Relaxed structures from a DFT study of an O vacancy near the interface of amorphous SiO2 on β-Ga2O3(010)

They can include metastable forms and reference structures, such as a clean host or a free molecule. Learned potentials proposed many of the starting structures, and made any amorphous part.

A periodic cell (Ga128O351Si80, charge +1, net moment 1 μB), relaxed in HSE06:
559
Lattice="9.5114 11.2917 0 -14.9839 11.2917 0 0 0 24.9266" pbc="T T T"
O 1.22 3.101 0.117
O -1.516 14.399 0.117
O -6.236 16.423 0.349
O -2.3 2.731 0.432
O -3.483 5.129 0.361
O -5.044 14.03 0.441
Ga -5.512 5.087 0.548
Ga -2.475 6.742 0.492
O -4.627 10.5 0.524
O 7.627 10.508 0.518
Ga -8.261 16.396 0.529
Ga -5.224 18.034 0.498
Ga 0.223 4.54 0.572
Ga -2.511 15.837 0.572
Ga -10.87 12.187 0.671
Ga 1.381 12.195 0.679
O -7.64 7.032 0.796
O 4.6 7.038 0.786
O -3.84 8.079 0.785
O -8.241 9.615 0.804
O 4.003 9.62 0.812
O -8.864 12.641 0.817
O 3.384 12.649 0.829
O -9.724 15.46 0.783
O 2.526 15.458 0.804
O -6.588 19.369 0.783
O 1.125 6.096 0.902
O -1.606 17.39 0.903
O 0.519 8.774 0.967
Ga -6.662 10.392 0.989
Ga 5.582 10.4 0.991
Ga -14.409 11.234 1.008
Ga -2.146 11.234 1.021
O -12.767 11.964 1.016
O -0.51 11.969 1.032
O -2.245 20.075 0.979
Ga 2.881 6.421 1.22
Ga 0.151 17.71 1.225
O -1.51 6.824 2.065
O -4.25 18.11 2.061
O -0.723 4.143 2.17
Ga 0.406 7.457 2.218
Ga -9.331 9.557 2.223
Ga 2.911 9.557 2.229
O -2.236 9.811 2.204
O -3.453 15.435 2.17
Ga -2.327 18.746 2.215
O -4.982 21.101 2.191
O 0.001 1.195 2.309
O -5.319 5.905 2.291
O -10.456 10.962 2.348
O -2.725 12.487 2.322
Ga -10.531 15.131 2.305
Ga 1.721 15.132 2.327
O -8.064 17.203 2.275
Ga -2.498 3.422 2.39
Ga -6.58 7.223 2.406
Ga 5.66 7.231 2.397
O -5.905 8.948 2.37
O 6.335 8.954 2.365
O 1.791 10.966 2.363
Ga -7.887 12.845 2.393
Ga 4.356 12.848 2.412
O -11.207 13.424 2.369
O 1.047 13.425 2.391
O -7.143 14.532 2.377
O 5.102 14.534 2.387
Ga -5.23 14.713 2.384
O 3.167 5.153 2.511
O -9.814 7.731 2.501
O 2.432 7.729 2.504
Ga -3.976 9.094 2.493
O -6.622 11.502 2.502
O 5.619 11.504 2.51
Ga -13.1 13.073 2.463
Ga -0.843 13.072 2.484
O 0.432 16.445 2.521
Ga -6.723 20.389 2.488
Ga 0.273 4.322 3.739
O -3.004 4.837 3.748
Ga -2.37 6.582 3.713
Ga -1.086 9.952 3.724
Ga -2.458 15.614 3.739
Ga -7.751 15.883 3.745
O -5.742 16.129 3.737
Ga -5.113 17.876 3.704
Ga -3.826 21.242 3.702
Ga -1.016 0.908 3.781
O -2.224 2.281 3.831
O 1.523 2.987 3.838
Ga -5.01 4.59 3.771
O 0.865 6.073 3.844
O 0.029 8.517 3.79
O -8.286 9.657 3.835
O 3.954 9.657 3.845
Ga -3.746 12.198 3.789
O -4.956 13.571 3.823
O -1.867 17.365 3.844
O -2.709 19.809 3.782
O -7.517 6.953 3.935
O 4.724 6.954 3.924
O -3.637 7.907 3.864
Ga -6.465 10.23 3.936
Ga 5.772 10.235 3.944
O -4.422 10.455 3.876
O 7.817 10.457 3.873
O -12.712 11.705 3.887
O -0.459 11.707 3.907
Ga -10.684 11.988 3.869
Ga 1.568 11.988 3.889
O -8.869 12.62 3.91
O 3.38 12.622 3.933
O -1.208 14.281 3.854
O -9.572 15.299 3.888
O 2.678 15.302 3.911
O -6.384 19.197 3.856
Ga 2.867 6.348 4.007
Ga 0.139 17.638 4.014
O -0.052 1.104 5.342
O -0.699 4.066 5.285
O -1.462 6.743 5.307
O -2.051 9.733 5.318
Ga -13.207 13.017 5.339
O -7.23 14.501 5.342
Ga -5.266 14.752 5.335
O -3.435 15.36 5.284
O -7.975 17.015 5.333
O -4.196 18.035 5.292
Ga -2.37 18.666 5.34
O -4.795 21.019 5.293
Ga -2.53 3.459 5.354
O -5.235 5.719 5.359
Ga -6.471 7.067 5.448
Ga 5.77 7.072 5.434
Ga 0.36 7.373 5.355
O -9.898 7.644 5.414
O 2.345 7.644 5.418
O -5.899 8.854 5.383
O 6.34 8.858 5.38
Ga -3.889 9.119 5.389
Ga -9.272 9.406 5.352
Ga 2.971 9.408 5.364
O -10.512 10.756 5.383
O 1.735 10.761 5.409
O -6.652 11.372 5.449
O -2.782 12.4 5.35
Ga -7.853 12.755 5.42
Ga -0.952 13.019 5.357
O -11.226 13.291 5.374
O 1.024 13.293 5.402
O 5.017 14.501 5.361
Ga -10.596 15.057 5.412
Ga 1.661 15.057 5.44
Ga -6.638 20.415 5.379
O 3.148 5.129 5.455
O 5.586 11.373 5.464
Ga 4.387 12.759 5.452
O 0.418 16.419 5.465
O -2.279 2.216 6.816
O 1.535 2.895 6.822
Ga 0.316 4.261 6.801
O -3.023 4.737 6.823
Ga -2.474 6.512 6.832
O -3.664 7.908 6.845
O -5.013 13.503 6.798
O -1.203 14.189 6.84
Ga -2.42 15.553 6.799
Ga -7.77 15.796 6.832
O -5.763 16.032 6.805
Ga -5.215 17.81 6.807
O -6.412 19.197 6.831
Ga -3.803 21.18 6.842
Ga -1.055 0.871 6.857
Ga -5.025 4.502 6.871
O 0.892 6.014 6.897
O 0.11 8.492 6.916
O -8.299 9.564 6.913
O 3.94 9.567 6.928
Ga -1.064 9.889 6.877
Ga -6.445 10.128 6.903
Ga 5.791 10.137 6.92
O -4.414 10.408 6.887
O 7.826 10.412 6.884
O -12.698 11.662 6.89
O -0.45 11.667 6.917
Ga -10.726 11.915 6.899
Ga 1.522 11.915 6.934
Ga -3.786 12.157 6.861
O -8.91 12.507 6.904
O 3.336 12.511 6.943
O -1.84 17.303 6.896
O -2.623 19.785 6.896
Ga 2.902 6.287 6.978
O -7.469 6.865 6.975
O 4.771 6.867 6.96
O -9.617 15.221 6.967
O 2.634 15.221 6.999
Ga 0.178 17.57 6.987
Ga -2.505 3.342 8.322
O -0.673 3.96 8.311
Ga -3.913 9.089 8.349
Ga -13.216 12.992 8.28
Ga -0.966 12.999 8.3
O -7.25 14.379 8.308
O 5.001 14.382 8.339
Ga -5.248 14.635 8.281
O -3.42 15.258 8.309
Ga -6.658 20.386 8.334
O -0.021 0.991 8.378
O -5.148 5.687 8.397
O -1.501 6.64 8.392
Ga 0.338 7.252 8.44
O -9.913 7.592 8.429
O 2.328 7.598 8.435
O -5.926 8.818 8.406
O 6.316 8.826 8.404
Ga -9.308 9.358 8.448
O -2.063 9.65 8.415
O -6.689 11.332 8.41
O 5.545 11.336 8.435
O -2.761 12.296 8.389
Ga -7.941 12.663 8.445
O -7.9 16.977 8.365
O -4.233 17.934 8.364
Ga -2.387 18.545 8.414
O -4.801 20.932 8.376
O 3.134 5.093 8.474
Ga -6.431 7.003 8.515
Ga 5.809 7.015 8.496
Ga 2.929 9.365 8.462
O -10.526 10.74 8.466
O 1.712 10.747 8.503
Ga 4.296 12.674 8.496
O -11.24 13.289 8.457
O 0.998 13.292 8.51
O 0.399 16.375 8.483
Ga -10.562 15.078 8.588
Ga 1.7 15.077 8.63
O -5.678 15.866 9.722
O -2.152 2.098 9.828
O 1.436 2.764 9.811
Ga 0.272 4.175 9.848
O -2.919 4.569 9.763
O -3.724 7.817 9.771
Ga -6.463 10.131 9.845
O -4.896 13.399 9.82
O -1.335 14.056 9.837
Ga -2.48 15.475 9.847
Ga -7.65 15.657 9.821
Ga -5.278 17.698 9.843
O -6.474 19.103 9.753
Ga -0.982 0.743 9.93
Ga -4.872 4.37 9.886
O 0.88 5.894 9.944
Ga -2.534 6.394 9.891
Ga 5.773 10.14 9.87
O -4.443 10.368 9.869
O 7.804 10.361 9.873
Ga -10.799 11.994 9.936
Ga -3.726 12.037 9.936
O -1.87 17.188 9.946
Ga -3.821 21.004 9.93
Ga 2.874 6.298 9.98
O -7.473 6.87 10.007
O 4.775 6.884 9.993
O -0.1 8.214 10.043
O -8.323 9.604 9.977
O 3.92 9.604 9.988
Ga -1.108 9.7 9.99
O -12.712 11.48 9.969
O -0.487 11.473 10.019
Ga 1.438 11.983 10.003
O -8.976 12.497 9.968
O 3.26 12.502 10.024
Ga 0.143 17.577 9.985
O -2.814 19.518 10.007
O -9.485 15.413 10.057
O 2.791 15.417 10.087
O -7.16 14.402 11.197
O 5.132 14.382 11.23
Ga -5.299 14.549 11.216
Ga -2.513 3.17 11.31
O -9.885 7.543 11.332
O 2.361 7.548 11.336
Ga -4.134 8.747 11.31
Ga -13.215 12.925 11.257
Ga -1.002 12.928 11.274
O 0.727 16.326 11.347
Ga -9.683 17.035 11.348
O -7.743 17.013 11.341
Ga -6.862 20.074 11.286
O -0.643 3.805 11.438
O 3.49 5.07 11.371
Ga -6.946 5.719 11.363
O -5.002 5.721 11.401
O -11.373 13.162 11.401
O -3.425 15.108 11.448
O -5.083 20.882 11.372
O -5.947 9.167 11.504
O 6.303 9.164 11.512
O -2.389 9.612 11.457
O -6.821 11.422 11.457
O 5.403 11.41 11.502
Ga -8.006 12.838 11.501
O 0.817 13.175 11.46
O 0.064 0.823 11.579
Ga -9.202 9.199 11.579
Ga 3.041 9.205 11.589
O -2.701 12.134 11.628
Ga 4.244 12.852 11.565
O -5.119 17.448 11.646
Ga -2.175 18.46 11.629
O -2.387 6.2 11.695
Ga 0.568 7.133 11.665
O -10.655 10.35 11.831
O 1.582 10.367 11.828
Ga -11.526 14.797 12.186
Ga 0.653 14.81 12.249
Si -6.562 17.543 12.39
Si -3.82 6.253 12.48
Si -4.994 22.064 12.479
O 1.654 3.142 12.554
Si -6.707 10.186 12.551
Si 5.544 10.168 12.587
Si -2.276 10.801 12.551
O -1.174 14.457 12.622
O -0.082 8.478 12.723
O -2.831 19.779 12.711
Si 0.3 4.103 12.791
O 0.602 5.651 12.786
O -4.118 7.78 12.847
Si -2.493 15.456 12.789
O -2.195 16.993 12.783
O -6.833 19.05 12.804
O -2.42 2.285 12.899
O -0.728 11.045 12.933
O -12.969 11.065 12.872
O -5.302 13.69 12.88
O 4.143 9.542 12.979
O -8.102 9.57 12.966
Si -11.734 9.927 12.989
Si 0.524 9.917 13.004
O -9.047 12.754 12.952
O 3.164 12.861 12.984
O -7.169 6.245 13.116
O 5.172 6.209 13.133
O -10.28 14.987 13.706
O -6.456 16.528 13.672
O -5.975 21.73 13.666
O -3.706 5.303 13.773
O -3.235 10.63 13.803
O 6.413 10.628 13.842
O -5.847 10.704 13.797
O 1.839 15.045 13.754
O -0.38 3.427 14.084
O -3.279 14.866 14.124
Si -9.218 13.729 14.165
Si 3.003 13.85 14.195
Si -4.542 13.889 14.233
Si -1.725 2.536 14.313
Si -10.313 16.619 14.335
Si 1.808 16.692 14.333
O 1.095 9.922 14.517
O -11.232 9.965 14.525
O -7.784 14.379 14.551
O 4.342 14.616 14.553
Si 7.781 10.85 14.656
Si -4.552 10.949 14.698
Si -6.684 15.483 14.827
O 0.258 16.833 14.808
O 3.139 5.439 14.85
Si -3.944 4.278 14.986
O 8.044 12.389 15.041
O -4.427 12.547 15.101
O -2.658 3.39 15.31
O -9.85 13.032 15.439
O 2.389 13.1 15.456
O -9.234 16.636 15.523
O -6.722 5.482 15.58
O 1.399 7.42 15.577
O -1.471 18.77 15.608
Si 1.335 9.038 15.846
Si -11.035 9.095 15.869
O 7.745 9.85 15.909
O -4.641 10.007 15.975
Si 2.416 6.248 16.08
Si -0.422 17.612 16.074
O -6.827 16.133 16.28
O -4.302 5.028 16.361
O -5.198 7.449 16.423
O 5.284 9.052 16.52
O -9.627 9.541 16.517
O 2.765 9.461 16.466
O -7.718 18.591 16.45
O -7.112 9.24 16.58
Si -8.145 17.065 16.642
Si -5.606 5.917 16.662
O -8.68 7.097 16.75
O 3.68 6.995 16.77
Si 6.852 8.829 16.778
Si -5.549 8.96 16.815
O 0.228 9.399 16.968
O -12.148 9.457 16.982
O 0.406 12.787 17.04
Si -10.299 13.231 16.969
Si 1.931 13.304 16.975
O 1.695 5.207 17.111
O -11.827 12.738 17.055
O -1.114 16.541 17.101
Si -8.472 8.647 17.185
Si 3.9 8.557 17.158
O -10.179 14.794 17.379
O 2.008 14.863 17.405
O -9.35 12.394 17.972
O 2.867 12.47 17.992
O -8.665 16.732 18.131
O -6.124 5.614 18.169
O 0.846 1.857 18.305
O 7.033 9.049 18.345
O -1.893 13.128 18.29
O -1.683 2.081 18.366
O -5.318 9.128 18.38
O -4.413 13.406 18.376
O -3.442 10.939 18.462
O 8.835 10.921 18.458
Si -12.616 12.667 18.465
Si -0.365 12.661 18.45
O -6.953 13.22 18.526
O 5.274 13.279 18.524
Si 1.159 5.449 18.648
Si 0.046 9.642 18.559
Si -12.287 9.657 18.585
Si -1.637 16.732 18.649
O -0.447 5.347 18.746
Si -9.606 15.544 18.711
Si 2.567 15.632 18.733
O -3.249 16.636 18.738
O -8.566 8.621 18.803
O 3.775 8.591 18.775
Si -0.473 1.174 18.909
O 1.656 6.952 18.927
O -0.405 11.137 18.916
Si -3.211 12.476 18.916
O -1.115 8.641 19.03
O -12.688 11.158 18.977
O -1.14 18.221 18.971
O -3.938 19.94 19.03
Si -2.935 2.64 19.212
Si -8.413 12.943 19.177
Si 3.816 13.035 19.18
Si -5.681 13.918 19.234
O -2.787 4.242 19.306
O -5.575 15.525 19.319
O -10.943 9.408 19.444
O 1.397 9.434 19.418
Si -4.383 9.956 19.363
Si 7.875 9.951 19.352
O -11.823 13.617 19.491
O 0.395 13.599 19.511
Si -9.903 8.189 19.622
Si 2.42 8.199 19.589
O -8.851 14.444 19.619
O 3.388 14.545 19.605
O -10.783 16.069 19.672
O 1.378 16.081 19.719
O 1.703 4.453 19.81
Si -1.633 5.235 19.844
O -1.11 15.698 19.784
Si -4.419 16.528 19.854
O -2.366 6.636 20.073
O -5.165 17.925 20.079
Si -2.084 8.2 20.224
O -3.503 8.926 20.198
Si -4.868 19.487 20.249
Si 3.08 3.744 20.278
O 6.931 10.827 20.32
Si 0.276 15.02 20.29
O -6.268 20.248 20.276
O -5.282 10.813 20.387
O -8.498 11.931 20.414
O 3.735 12.022 20.421
O -0.545 1.126 20.543
O -3.271 12.438 20.548
O 6.586 13.395 20.74
O -5.661 13.382 20.756
O -9.595 7.81 21.141
O 2.7 7.824 21.116
Si -4.752 12.119 21.208
Si 7.472 12.113 21.178
O -0.969 4.827 21.277
O -3.736 16.121 21.276
O -1.427 8.592 21.64
O -4.16 19.848 21.647
Si -9.214 11.639 21.847
Si 3.026 11.677 21.841
O -10.723 12.2 21.821
O 1.51 12.217 21.83
O -11.677 14.687 21.837
O 0.493 14.681 21.854
O -9.008 10.078 22.187
O 3.24 10.109 22.155
Si 2.878 8.583 22.527
Si -9.375 8.553 22.553
Si -1.129 4.206 22.742
O 7.359 11.843 22.716
O -4.863 11.871 22.745
Si -11.516 13.293 22.749
Si -3.868 15.496 22.745
O -0.257 2.852 22.835
Si 0.705 13.293 22.764
O -2.987 14.148 22.833
O -2.715 3.848 22.941
O -13.052 12.767 22.941
O -5.452 15.13 22.944
O -8.42 12.495 22.957
O 3.812 12.513 22.973
O -0.819 12.736 22.965
O -8.148 7.707 23.24
O 4.095 7.742 23.236
Si -1.871 8.71 23.172
Si -4.606 19.993 23.177
O 1.539 8.437 23.42
O -3.413 9.299 23.363
O -6.146 20.586 23.364
O -10.702 8.408 23.461
Si 0.777 2.109 23.835
O -1.905 7.268 23.838
Si -1.966 13.4 23.845
O -4.64 18.556 23.85
O -0.845 9.7 23.926
O -3.576 20.99 23.914
O -8.608 17.552 24.048
O -0.819 5.013 24.104
O -5.86 6.242 24.064
O -3.556 16.305 24.104
Si -6.934 7.408 24.232
Si 5.304 7.428 24.225
O -10.886 13.482 24.19
O 1.342 13.493 24.201
O -6.006 8.786 24.286
O 6.237 8.801 24.287
Si -3.226 3.74 24.443
Ga 7.476 12.252 24.442
Si -7.96 12.867 24.413
Si 4.288 12.876 24.424
O -7.481 14.442 24.383
O 4.772 14.452 24.396
Si -5.973 15.029 24.442
O -0.135 0.878 24.492
Si -11.538 9.424 24.463
Si 0.714 9.431 24.454
O -10.701 10.762 24.467
O 1.548 10.772 24.471
O -2.875 12.177 24.52
Ga -4.771 12.253 24.475
Si -4.436 9.101 24.568
Si -7.174 20.397 24.567
O -6.634 11.956 24.774
O 5.613 11.959 24.772
